{"compound": "Pd4Se4TeS3", "space_group": "P1, #1", "method": "PBEsol", "energy of formation [eV per atom]": -0.28}